Relaxed structures from a DFT study of In on As's site near the interface of HfO2 on In-terminated InAs(001)

They can include metastable forms and reference structures, such as a clean host or a free molecule. Learned potentials proposed many of the starting structures, and made any amorphous part.

A periodic cell (As79H4Hf84In97O190), relaxed in HSE06:
454
Lattice="12.2171 12.2171 0 -12.2171 12.2171 0 -0.5656 0.4822 28.2393" pbc="T T T"
O -11.345 12.946 0.035
O 0.916 12.955 0.051
In -0.23 2.749 0.225
In -6.319 15.493 0.232
In 5.914 15.494 0.227
In -0.157 14.97 0.252
In -3.61 6.876 0.41
In -2.903 11.882 0.448
In -3.612 19.087 0.418
In 9.283 11.817 0.491
In -9.363 12.329 0.72
In 2.886 12.324 0.745
In 2.733 6.505 0.78
In 2.755 18.736 0.763
As -1.57 7.955 1.62
As 1.145 4.622 1.692
As -4.841 4.9 1.735
As 1.251 16.821 1.725
As -4.844 17.106 1.739
As -1.578 20.153 1.652
As -4.85 10.76 1.755
As -1.816 13.808 1.85
As 10.347 13.796 1.847
As -7.698 8.018 1.87
As 4.532 7.982 1.888
As 7.368 10.688 1.856
As -7.674 13.892 1.922
As 4.612 13.87 1.93
As 1.34 10.685 2.041
As 1.315 22.914 2.042
In 2.805 3.207 3.204
In -0.334 6.223 3.218
In -0.281 18.422 3.187
In -3.196 9.282 3.255
In 2.946 15.434 3.253
In -3.374 15.454 3.256
In 8.854 15.485 3.277
In -6.32 6.341 3.378
In 5.879 6.278 3.416
In 8.996 9.154 3.365
In -6.266 12.273 3.379
In -0.195 12.33 3.373
In 11.96 12.316 3.37
In 2.907 9.246 3.521
In 5.992 12.286 3.453
In 2.889 21.476 3.514
As 1.306 1.678 4.803
As -1.788 4.72 4.83
As 4.227 4.748 4.781
As 1.263 7.667 4.844
As -4.804 13.874 4.824
As 1.435 13.869 4.79
As -1.675 16.834 4.761
As 1.273 19.874 4.842
As -4.731 7.828 4.863
As -1.772 10.842 4.87
As 10.422 10.794 4.894
As 7.458 13.913 4.905
As 4.364 16.992 4.856
As -7.813 10.842 4.965
As 4.47 10.78 4.99
As -4.704 19.823 5.038
In -6.458 15.38 6.224
In -0.203 3.206 6.34
In -0.209 9.284 6.335
In -0.078 15.382 6.308
In -0.195 21.488 6.345
In 2.796 6.235 6.433
In -3.269 6.263 6.386
In -6.25 9.329 6.433
In -9.433 12.37 6.378
In -3.273 12.393 6.383
In 2.895 12.358 6.393
In 8.961 12.355 6.433
In 5.887 15.446 6.376
In 2.829 18.46 6.421
In 5.977 9.228 6.497
In -2.977 18.299 6.474
As -1.612 13.865 7.831
As -1.693 1.668 7.9
As -1.736 7.79 7.903
As 1.349 10.802 7.861
As -7.958 13.928 7.874
As 4.357 13.934 7.925
As 7.397 16.985 7.909
As 4.394 20.006 7.902
As 1.329 22.997 7.888
As 1.243 4.749 7.956
As 4.322 7.783 7.958
As 7.472 10.814 7.996
As -4.744 10.868 7.971
In -5.095 16.927 7.968
As 1.296 16.967 7.957
As -1.675 20.008 7.969
In -6.347 12.461 9.344
In -2.887 15.631 9.264
In -3.231 3.241 9.351
In -9.291 9.345 9.444
In -0.157 12.303 9.385
In 5.868 12.366 9.414
In -0.196 24.517 9.402
In 2.802 3.255 9.465
In -0.238 6.323 9.498
In -3.22 9.289 9.482
In 2.842 9.324 9.466
In 2.843 15.462 9.468
In 5.885 18.507 9.467
In -0.116 18.585 9.534
In -3.241 21.467 9.533
In 5.765 6.343 9.64
As -4.748 14.179 10.609
As 7.451 13.927 10.819
As 1.26 1.669 10.918
As -7.758 10.876 10.948
As 1.279 13.898 10.914
As -1.821 4.803 10.965
As -4.8 7.792 11.024
As -1.604 10.764 10.969
As 4.407 10.815 10.984
As 4.314 17.049 11.014
As -1.699 17.117 11.048
As -1.576 22.914 10.997
As 4.167 4.862 11.102
As 7.375 7.833 11.116
As 1.285 7.867 11.052
As 1.409 20.107 11.071
In -3.289 12.439 12.054
In 8.956 12.276 12.2
In 5.994 15.523 12.323
In -6.243 15.596 12.281
In -0.297 3.214 12.386
In -9.384 12.372 12.376
In 2.819 12.362 12.386
In -0.236 15.438 12.424
In -3.298 6.293 12.604
In -6.254 9.375 12.571
In -3.311 18.547 12.642
In 2.699 6.382 12.706
In 5.937 9.394 12.661
In 2.837 18.578 12.659
In -0.06 9.39 12.755
In -0.007 21.582 12.771
As -7.706 13.925 13.64
As 4.487 13.903 13.673
As 10.229 13.923 13.741
As -1.994 13.952 13.719
As -4.504 10.932 13.815
As 7.709 10.854 13.968
As 1.277 16.855 14.046
As 1.196 4.617 14.051
As -4.881 16.927 14.13
As 7.347 16.913 14.127
As -1.664 7.694 14.17
As -7.878 7.979 14.187
As 4.266 7.977 14.2
As -10.695 11.069 14.237
As 1.488 11.065 14.233
As -1.629 19.905 14.19
In -6.233 12.392 15.114
In 5.976 12.388 15.148
In -9.135 15.404 15.208
In 3.101 15.399 15.247
In -0.393 0.437 15.307
In -0.412 12.658 15.294
In -0.733 5.569 15.53
In -3.687 14.969 15.501
In 8.528 14.952 15.504
In -0.687 17.782 15.522
In -6.639 18.324 15.487
In 5.615 18.317 15.502
In -2.865 9.568 15.573
In -2.821 21.714 15.681
In -8.973 9.74 15.944
In 3.22 9.738 15.959
O -1.172 10.823 16.035
O -1.141 23.028 16.036
O -2.152 4.147 16.137
O 3.913 4.912 16.058
O -2.122 16.367 16.118
O 3.939 17.134 16.069
O -7.05 10.839 16.212
O 5.128 10.84 16.235
O -5.533 13.93 16.438
O 6.676 13.94 16.453
O 2.71 13.947 16.605
O -9.521 13.958 16.576
O -0.159 1.983 16.796
H -4.035 9.364 16.82
O -0.155 14.199 16.784
H 8.241 9.303 16.942
O -2.806 13.946 17.187
O 9.408 13.937 17.191
O 1.567 9.281 17.31
O 1.582 21.497 17.304
O 5.624 6.336 17.637
O -1.302 8.351 17.603
O 5.63 18.561 17.648
O -1.294 20.572 17.594
O -0.438 5.379 17.695
O -3.778 6.542 17.669
Hf -0.292 10.106 17.727
O -0.426 17.597 17.69
O -3.776 18.761 17.659
Hf -0.266 22.332 17.732
Hf -1.511 3.231 17.831
O -8.081 9.08 17.802
O 4.125 9.068 17.814
Hf -1.503 15.454 17.823
Hf -10.76 13.922 18.018
Hf 1.449 13.908 18.027
Hf 3.868 5.302 18.068
Hf 3.875 17.526 18.077
Hf -6.523 10.38 18.168
Hf 5.674 10.375 18.186
O -11.418 11.953 18.3
O 0.789 11.95 18.305
Hf -6.368 14.048 18.276
Hf 5.843 14.048 18.291
O -7.518 15.59 18.309
O 4.699 15.594 18.323
Hf -1.977 6.729 18.514
O -4.675 11.413 18.524
O 7.535 11.4 18.519
O -7.297 12.301 18.49
O 4.915 12.301 18.504
Hf -1.973 18.946 18.505
O 2.282 3.931 18.551
O -2.1 10.903 18.613
O 10.12 10.901 18.602
O 2.286 16.158 18.554
O 2.295 6.55 18.689
O 2.3 18.773 18.692
Hf -3.132 12.727 18.8
Hf 9.08 12.718 18.797
Hf -5.131 6.821 19.003
O -5.285 8.902 18.97
O 6.908 8.892 18.991
Hf -5.133 19.032 18.99
Hf 2.574 8.69 19.083
O -2.467 16.812 19.143
Hf 2.584 20.911 19.077
O 0.112 3.096 19.199
O -2.47 4.59 19.156
O 0.114 15.312 19.197
O 7.56 14.25 19.274
O -4.654 14.257 19.266
Hf 0.772 5.168 19.438
Hf 0.776 17.387 19.439
O -2.184 2.125 19.644
O -2.181 14.349 19.642
O 0.461 9.62 19.671
Hf -3.577 9.977 19.73
Hf 8.64 9.967 19.716
O -9.603 13.531 19.665
O 2.609 13.536 19.675
O 0.472 21.839 19.671
O -9.31 10.603 19.759
O 2.9 10.603 19.76
O -3.197 7.792 19.87
O -3.199 20.005 19.862
O 4.355 5.136 20.043
O -0.461 6.858 19.986
O -0.462 19.079 19.979
O -4.977 5.084 20.086
O -4.976 17.304 20.079
O 4.359 17.358 20.052
O -7.881 7.933 20.183
O 4.329 7.932 20.191
O -6.868 10.468 20.231
O 5.338 10.47 20.246
Hf -8.735 15.449 20.225
Hf 3.482 15.452 20.228
Hf -3.745 15.732 20.32
Hf 8.469 15.725 20.324
Hf -10.997 11.504 20.394
Hf 1.213 11.498 20.396
O -7.16 14.121 20.42
O 5.055 14.12 20.43
Hf -7.976 12.138 20.452
Hf 4.234 12.141 20.465
O -0.486 12.532 20.592
O 11.734 12.53 20.584
O 9.008 11.847 20.725
O -3.21 11.858 20.738
O 2.14 4.913 20.985
O 2.142 17.129 20.989
Hf -0.681 2.38 21.105
O 1.833 7.867 21.103
Hf -0.683 14.6 21.108
O 1.835 20.085 21.099
O -2.001 9.542 21.243
O -1.997 21.755 21.232
Hf -0.063 8.426 21.267
Hf -0.062 20.643 21.263
O -0.292 4.536 21.396
Hf 3.458 6.522 21.414
O -0.289 16.758 21.395
Hf 3.457 18.744 21.413
O -5.343 7.32 21.463
Hf -6.608 8.922 21.497
Hf 5.612 8.916 21.5
O -5.341 19.533 21.472
O -4.549 9.776 21.7
O 7.671 9.773 21.695
O 1.222 2.527 21.834
O -9.574 12.185 21.812
O 2.634 12.184 21.819
O 1.215 14.745 21.846
O -6.419 12.357 21.907
O 5.795 12.356 21.918
O -2.497 3.242 21.987
Hf -3.346 7.965 22.015
O -5.249 15.518 22.024
O -2.494 15.467 21.983
O 6.966 15.516 22.033
O -3.34 18.082 22.046
Hf -3.346 20.183 22.012
O -3.343 5.866 22.051
Hf -1.649 11.517 22.091
Hf 10.565 11.515 22.081
O 0.389 10.45 22.169
O 0.389 22.669 22.167
Hf -5.32 5.317 22.324
O -8.49 15.128 22.267
O 3.727 15.129 22.273
Hf -5.316 17.534 22.329
O -7.221 17.841 22.514
O 4.996 17.852 22.519
Hf -6.709 14.188 22.594
Hf 5.507 14.186 22.608
O -1.043 1.171 22.706
O -1.363 7.458 22.655
O -1.055 13.394 22.709
O -1.363 19.675 22.652
Hf -1.661 5.099 22.809
O -8.003 8.076 22.77
O 4.223 8.065 22.78
Hf -1.66 17.317 22.81
Hf 1.415 4.468 22.876
Hf 1.414 16.685 22.879
O -6.641 10.114 23.231
O 5.584 10.104 23.238
Hf -5.077 11.417 23.173
Hf 7.143 11.414 23.177
Hf -9.897 13.675 23.22
Hf 2.32 13.676 23.226
O 2.724 5.891 23.304
O 2.723 18.112 23.304
O -3.189 12.25 23.424
O 9.022 12.262 23.392
O 0.079 5.63 23.827
O 0.079 17.848 23.831
O -3.617 8.061 23.975
Hf -2.381 14.159 24
Hf 9.828 14.16 23.978
O -3.618 20.281 23.974
O -1.387 22.847 24.05
O -1.14 3.517 24.128
O -1.374 10.629 24.058
O -8.137 13.277 24.093
O -5.521 13.29 24.086
O 4.083 13.276 24.096
O 6.697 13.28 24.101
O -1.137 15.734 24.131
O 1.881 3.165 24.316
O -5.342 5.339 24.34
O 1.886 15.386 24.322
O -5.348 17.561 24.342
Hf 4.512 6.153 24.424
Hf 0.723 10.596 24.384
O -11.199 12.642 24.352
O 1.015 12.643 24.353
Hf 4.505 18.376 24.426
Hf 0.708 22.815 24.376
Hf -7.964 9.261 24.553
Hf 4.263 9.254 24.563
O -2.387 5.741 24.683
O 0.379 8.592 24.712
O -9.484 10.583 24.71
O 2.746 10.585 24.713
O -2.39 17.958 24.681
O 0.374 20.81 24.708
Hf -1.629 7.831 24.805
Hf -1.632 20.046 24.802
O -3.835 15.236 24.902
O 8.384 15.226 24.906
O -4.473 10.533 24.969
O 7.758 10.539 24.973
O -6.467 7.82 25.051
O 5.757 7.816 25.063
O 3.185 7.653 25.267
O 3.179 19.876 25.259
O -8.091 16.761 25.405
O 4.126 16.771 25.415
O -1.576 13.159 25.534
O 10.622 13.159 25.526
Hf -0.633 4.813 25.711
Hf -4.745 8.573 25.721
Hf 7.477 8.579 25.727
Hf -2.615 11.199 25.66
Hf 9.613 11.197 25.68
Hf -0.636 17.028 25.716
Hf -3.97 4.869 25.875
Hf -3.965 17.088 25.884
O -2.531 9.129 26.039
Hf -8.318 12.248 25.996
Hf 3.913 12.244 26.002
Hf -5.218 14.036 25.959
Hf 7.016 14.023 25.974
O -2.527 21.341 26.042
Hf 1.343 7.376 26.115
O -7.191 10.431 26.057
O 5.036 10.422 26.069
Hf 1.338 19.592 26.108
O 1.371 5.344 26.178
O -0.687 6.821 26.246
O 1.37 17.561 26.188
O -0.688 19.036 26.244
Hf 2.539 3.677 26.287
O 0.245 11.112 26.334
Hf -11.881 13.23 26.289
Hf 0.352 13.217 26.303
Hf 2.541 15.892 26.29
O 0.206 23.332 26.322
O -9.796 13.665 26.493
O 2.433 13.658 26.486
O 0.259 3.127 26.57
O -4.13 6.747 26.621
O 0.268 15.341 26.575
O -4.131 18.968 26.627
O -3.992 12.707 26.653
O 8.218 12.683 26.694
O -6.936 13.451 26.682
O 5.289 13.456 26.686
O -2.185 4.333 26.962
O 6.907 15.847 26.976
O -5.318 15.851 26.975
O -2.182 16.558 26.966
H 2.878 6.712 27.428
H 2.893 18.938 27.411
O -5.312 8.877 27.656
O 6.917 8.889 27.669
O 10.087 11.143 27.693
O -2.118 11.167 27.67
O 1 8.444 27.765
O 0.992 20.658 27.761
O -8.727 11.486 27.855
O 3.52 11.489 27.87
O -8.822 16.29 27.974
O 3.403 16.262 27.982
In -0.387 10.025 28.195
In -7.047 10.099 28.207
In 5.172 10.087 28.233
In -0.382 22.249 28.195

A periodic cell (As79H4Hf84In97O190, charge -1, net moment 1 μB), relaxed in HSE06:
454
Lattice="12.2171 12.2171 0 -12.2171 12.2171 0 -0.5656 0.4822 28.2393" pbc="T T T"
O -11.325 12.958 0.041
O 0.937 12.957 0.048
In -0.2 2.763 0.236
In -6.314 15.504 0.243
In 5.913 15.497 0.233
In -0.121 14.961 0.273
In -3.609 6.88 0.412
In -2.9 11.893 0.449
In -3.612 19.092 0.417
In 9.299 11.875 0.462
In -9.354 12.324 0.741
In 2.729 6.527 0.776
In 2.882 12.312 0.774
In 2.766 18.745 0.757
As -1.569 7.958 1.621
As -1.569 20.17 1.624
As 1.162 4.634 1.699
As -4.84 4.903 1.736
As 1.257 16.838 1.723
As -4.84 17.118 1.741
As -4.846 10.771 1.757
As 7.363 10.769 1.798
As -1.819 13.823 1.847
As -7.692 8.026 1.871
As 4.523 8.009 1.872
As 10.374 13.817 1.853
As -7.663 13.895 1.928
As 4.593 13.888 1.939
As 1.313 22.912 2.043
As 1.32 10.685 2.054
In 2.835 3.23 3.217
In -0.326 6.23 3.221
In -0.284 18.437 3.183
In 9 9.248 3.284
In -3.196 9.287 3.257
In 2.924 15.443 3.272
In -3.36 15.478 3.278
In 8.863 15.494 3.28
In -6.322 6.342 3.382
In 5.884 6.318 3.401
In -6.244 12.293 3.396
In -0.211 12.342 3.384
In 11.988 12.336 3.382
In 2.906 9.257 3.526
In 5.986 12.309 3.451
In 2.896 21.485 3.519
As 1.338 1.694 4.811
As -1.777 4.723 4.834
As 4.263 4.765 4.784
As 1.269 7.67 4.847
As -4.795 13.895 4.843
As 1.392 13.899 4.809
As -1.698 16.901 4.769
As 1.275 19.887 4.839
As -4.73 7.827 4.864
As 7.514 7.752 4.908
As -1.779 10.842 4.878
As 10.438 10.817 4.879
As 7.463 13.924 4.904
As 4.358 16.998 4.861
As -7.8 10.85 4.965
As 4.452 10.815 4.985
In -0.183 3.212 6.345
In -0.206 9.288 6.336
In -6.404 15.443 6.284
In -0.146 15.408 6.329
In -0.192 21.502 6.35
In 2.82 6.243 6.428
In -3.263 6.264 6.387
In -6.249 9.328 6.438
In -9.4 12.387 6.396
In -3.266 12.404 6.399
In 2.868 12.38 6.391
In 8.969 12.36 6.428
In 5.884 15.449 6.378
In -3.106 18.414 6.39
In 2.813 18.462 6.425
In 5.975 9.256 6.468
As -1.683 1.671 7.897
As -1.725 7.783 7.905
As 4.347 7.788 7.945
As 1.352 10.798 7.867
As -7.915 13.933 7.886
As -1.633 13.863 7.873
As 4.351 13.937 7.924
In -4.929 16.981 7.924
As 7.4 16.985 7.909
As -1.685 20.015 7.929
As 4.387 20.003 7.903
As 1.345 23.007 7.883
As 1.271 4.748 7.957
As 7.478 10.819 7.988
As -4.74 10.858 7.975
As 1.281 16.965 7.958
In -3.225 3.241 9.349
In -3.039 15.536 9.327
In -0.168 12.292 9.384
In -6.342 12.435 9.374
In 5.869 12.364 9.405
In -0.188 24.515 9.399
In 2.83 3.246 9.468
In -0.217 6.317 9.495
In -9.314 9.323 9.451
In -3.216 9.278 9.484
In 2.861 9.315 9.451
In 2.827 15.457 9.466
In 5.879 18.502 9.466
In -0.182 18.554 9.517
In -3.231 21.455 9.517
In 5.815 6.297 9.571
As -4.732 14.02 10.741
As 7.452 13.928 10.813
As -10.946 13.882 10.915
As 1.277 13.882 10.918
As -1.81 4.8 10.963
As -4.8 7.779 11.026
As 1.315 7.849 11.05
As -1.586 10.726 10.981
As -7.771 10.843 10.956
As 4.417 10.808 10.98
As 4.305 17.043 11.011
As -1.73 17.056 11.037
As -1.575 22.913 10.989
As 4.216 4.846 11.085
As 7.382 7.814 11.096
As 1.369 20.076 11.055
In -3.286 12.324 12.142
In 8.962 12.277 12.19
In -6.231 15.548 12.287
In 5.989 15.519 12.318
In -0.286 3.208 12.382
In 2.823 12.349 12.381
In -9.385 12.356 12.376
In -0.245 15.426 12.422
In -3.293 6.283 12.603
In -6.265 9.348 12.579
In 5.952 9.372 12.643
In -3.298 18.524 12.618
In 2.81 18.565 12.649
In 2.737 6.353 12.687
In -0.043 9.359 12.754
In -0.015 21.57 12.763
As -7.715 13.905 13.654
As -1.986 13.919 13.727
As 4.486 13.896 13.671
As 10.232 13.92 13.738
As -4.514 10.845 13.89
As 1.208 4.609 14.046
As 7.708 10.856 13.954
As 1.27 16.839 14.049
As -4.876 16.912 14.123
As 7.346 16.905 14.124
As -1.658 7.676 14.177
As -7.902 7.961 14.185
As 4.28 7.965 14.195
As 1.498 11.049 14.233
As -10.702 11.055 14.234
As -1.639 19.901 14.186
In -6.233 12.373 15.119
In 5.979 12.385 15.143
In -9.137 15.391 15.212
In 3.098 15.392 15.243
In -0.391 0.432 15.302
In -0.402 12.643 15.298
In -0.724 5.553 15.524
In 8.529 14.946 15.5
In -3.678 14.96 15.489
In -0.689 17.783 15.517
In -6.63 18.307 15.48
In 5.608 18.309 15.494
In -2.852 9.517 15.627
In -2.833 21.724 15.659
In -8.98 9.731 15.943
In 3.228 9.727 15.951
O -1.164 10.806 16.039
O -1.149 23.029 16.041
O -2.151 4.141 16.138
O 3.914 4.904 16.057
O -2.117 16.361 16.116
O 3.939 17.124 16.071
O -7.066 10.83 16.223
O 5.137 10.836 16.233
O -5.535 13.915 16.44
O 6.676 13.936 16.453
O 2.711 13.944 16.608
O -9.521 13.951 16.588
O -0.16 1.979 16.797
O -0.156 14.191 16.792
H -3.983 9.325 16.912
H 8.254 9.308 16.944
O -2.81 13.946 17.19
O 9.407 13.933 17.194
O 1.571 9.277 17.311
O 1.576 21.495 17.307
O 5.624 6.333 17.634
O -1.295 8.349 17.605
O 5.63 18.558 17.644
O -1.292 20.569 17.603
O -0.437 5.375 17.695
O -3.777 6.542 17.666
Hf -0.282 10.107 17.73
O -0.428 17.598 17.691
O -3.776 18.759 17.66
Hf -0.273 22.329 17.732
Hf -1.512 3.227 17.83
O -8.087 9.071 17.806
O 4.126 9.067 17.814
Hf -1.504 15.451 17.82
Hf -10.765 13.916 18.023
Hf 1.449 13.907 18.028
Hf 3.867 5.301 18.062
Hf 3.873 17.526 18.074
Hf -6.535 10.376 18.176
Hf 5.675 10.374 18.183
O 0.792 11.947 18.308
O -11.422 11.951 18.306
Hf -6.37 14.044 18.272
Hf 5.842 14.047 18.288
O -7.517 15.589 18.309
O 4.699 15.594 18.323
O 2.282 3.932 18.549
Hf -1.975 6.725 18.511
O -4.679 11.405 18.523
O 7.535 11.399 18.523
O -7.301 12.3 18.493
O 4.915 12.301 18.503
Hf -1.974 18.944 18.506
O -2.098 10.906 18.613
O 10.12 10.903 18.611
O 2.284 16.156 18.552
O 2.295 6.55 18.689
O 2.297 18.772 18.691
Hf -3.137 12.725 18.797
Hf 9.079 12.717 18.801
Hf -5.131 6.818 18.999
O -5.301 8.896 18.987
O 6.909 8.891 18.989
Hf -5.135 19.03 18.988
Hf 2.575 8.689 19.082
O -2.468 16.808 19.143
Hf 2.578 20.91 19.078
O 0.111 3.094 19.201
O -2.471 4.589 19.154
O 0.113 15.313 19.198
O 7.558 14.25 19.275
O -4.657 14.253 19.266
Hf 0.772 5.166 19.436
Hf 0.774 17.386 19.436
O -2.183 14.344 19.643
O 10.031 14.341 19.645
O 0.464 9.618 19.674
Hf -3.577 9.973 19.723
Hf 8.638 9.966 19.717
O -9.604 13.535 19.669
O 2.609 13.536 19.676
O 0.469 21.837 19.673
O -9.315 10.604 19.758
O 2.9 10.602 19.762
O -3.198 7.791 19.866
O -3.201 20.005 19.863
O 4.356 5.139 20.038
O -0.462 6.858 19.985
O 4.357 17.359 20.048
O -0.463 19.077 19.983
O -4.978 5.084 20.084
O -4.976 17.304 20.078
O -7.886 7.934 20.186
O 4.329 7.933 20.191
O -6.877 10.471 20.237
O 5.337 10.469 20.244
Hf -8.732 15.451 20.22
Hf 3.48 15.453 20.225
Hf -3.748 15.73 20.318
Hf 8.467 15.726 20.323
Hf -11.002 11.5 20.399
Hf 1.213 11.497 20.401
O -7.16 14.121 20.42
O 5.053 14.121 20.428
Hf -7.982 12.142 20.455
Hf 4.233 12.14 20.462
O -0.484 12.532 20.593
O 11.732 12.53 20.589
O 9.004 11.849 20.734
O -3.212 11.855 20.735
O 2.141 4.909 20.983
O 2.14 17.129 20.986
Hf -0.684 2.382 21.106
O 1.832 7.865 21.104
Hf -0.685 14.602 21.107
O 1.832 20.084 21.102
O -2.001 9.542 21.239
O -2 21.755 21.235
Hf -0.063 8.424 21.267
Hf -0.065 20.642 21.265
O -0.291 4.539 21.394
Hf 3.458 6.521 21.411
O -0.291 16.759 21.396
Hf 3.456 18.744 21.411
O -5.343 7.318 21.466
Hf -6.607 8.92 21.495
Hf 5.61 8.916 21.499
O -5.343 19.533 21.473
O -4.549 9.775 21.696
O 7.668 9.773 21.694
O 1.214 2.526 21.841
O -9.579 12.185 21.814
O 2.634 12.185 21.819
O 1.213 14.746 21.844
O -6.422 12.358 21.907
O 5.796 12.356 21.911
O -2.497 3.248 21.985
O -3.343 5.867 22.048
Hf -3.348 7.967 22.012
O -5.25 15.518 22.024
O -2.497 15.47 21.981
O 6.965 15.518 22.03
O -3.342 18.083 22.045
Hf -3.349 20.183 22.012
Hf -1.652 11.518 22.088
Hf 10.564 11.515 22.084
O 0.388 10.449 22.169
O 0.387 22.667 22.167
Hf -5.32 5.318 22.326
O -8.493 15.128 22.264
O 3.724 15.132 22.269
Hf -5.318 17.534 22.329
O -7.224 17.837 22.507
O 4.994 17.847 22.514
Hf -6.712 14.189 22.594
Hf 5.504 14.187 22.599
O -1.054 1.174 22.706
O -1.365 7.459 22.653
O -1.062 13.397 22.706
O -1.365 19.675 22.653
Hf -1.661 5.102 22.807
O -7.998 8.071 22.772
O 4.225 8.063 22.78
Hf -1.663 17.319 22.811
Hf 1.415 4.469 22.875
Hf 1.411 16.69 22.877
O -6.64 10.113 23.23
O 5.579 10.11 23.234
Hf -5.078 11.419 23.172
Hf 7.141 11.416 23.172
Hf -9.899 13.677 23.222
Hf 2.319 13.68 23.225
O 2.724 5.893 23.3
O 2.721 18.114 23.301
O -3.192 12.252 23.421
O 9.024 12.257 23.409
O 0.079 5.632 23.825
O 0.077 17.849 23.832
O -3.617 8.066 23.973
Hf -2.387 14.163 23.999
Hf 9.83 14.163 23.988
O -3.619 20.287 23.973
O -1.141 3.52 24.127
O -1.378 10.631 24.054
O -8.135 13.279 24.089
O -5.521 13.291 24.085
O 4.085 13.279 24.087
O 6.697 13.287 24.089
O -1.144 15.738 24.132
O -1.384 22.848 24.051
O 1.882 3.17 24.315
O -5.349 5.349 24.339
O -11.204 12.644 24.349
O 1.008 12.645 24.344
O 1.879 15.391 24.316
O -5.361 17.571 24.339
Hf 4.519 6.157 24.418
Hf 0.719 10.599 24.381
Hf 4.509 18.379 24.42
Hf 0.711 22.817 24.382
Hf -7.962 9.262 24.554
Hf 4.26 9.259 24.562
O -2.388 5.746 24.678
O 0.376 8.594 24.706
O -9.481 10.587 24.707
O 2.742 10.589 24.708
O -2.394 17.966 24.677
O 0.373 20.811 24.705
Hf -1.631 7.835 24.803
Hf -1.634 20.051 24.802
O -3.843 15.244 24.893
O 8.38 15.239 24.895
O -4.474 10.538 24.969
O 7.748 10.542 24.971
O -6.467 7.823 25.055
O 5.754 7.825 25.064
O 3.184 7.656 25.262
O 3.178 19.878 25.255
O -8.092 16.766 25.399
O 4.124 16.772 25.404
O -1.576 13.163 25.53
O 10.632 13.165 25.527
Hf -0.635 4.816 25.71
Hf -4.744 8.578 25.722
Hf 7.475 8.583 25.729
Hf -2.615 11.204 25.659
Hf 9.606 11.205 25.667
Hf -0.646 17.032 25.72
Hf -3.966 4.875 25.878
Hf -3.965 17.091 25.889
O -2.531 9.134 26.037
Hf -8.318 12.25 25.996
Hf 3.906 12.254 25.999
Hf -5.219 14.042 25.957
Hf 7.006 14.038 25.959
O -2.529 21.35 26.04
Hf 1.343 7.378 26.109
O -7.19 10.431 26.058
O 5.027 10.43 26.068
Hf 1.338 19.593 26.105
O 1.369 5.346 26.177
O -0.688 6.824 26.242
O 1.364 17.561 26.19
O -0.692 19.042 26.244
Hf 2.541 3.68 26.285
O 0.242 11.118 26.33
Hf -11.874 13.229 26.297
Hf 0.356 13.223 26.297
Hf 2.541 15.897 26.284
O 0.22 23.333 26.327
O -9.793 13.671 26.478
O 2.43 13.675 26.455
O 0.259 3.13 26.569
O -4.128 6.753 26.62
O 0.256 15.344 26.578
O -4.133 18.974 26.622
O -3.99 12.714 26.65
O 8.223 12.708 26.662
O -6.934 13.45 26.678
O 5.285 13.462 26.68
O -2.188 4.341 26.957
O -5.32 15.855 26.974
O 6.905 15.855 26.973
O -2.199 16.571 26.956
H 2.872 6.717 27.425
H 2.899 18.941 27.404
O -5.308 8.882 27.656
O 6.915 8.895 27.667
O -2.119 11.174 27.668
O 10.087 11.169 27.678
O 0.995 8.453 27.754
O 0.999 20.662 27.754
O -8.724 11.493 27.855
O 3.503 11.505 27.862
O -8.816 16.291 27.969
O 3.407 16.268 27.971
In -0.391 10.031 28.196
In -7.043 10.106 28.212
In 5.171 10.103 28.227
In -0.398 22.241 28.197
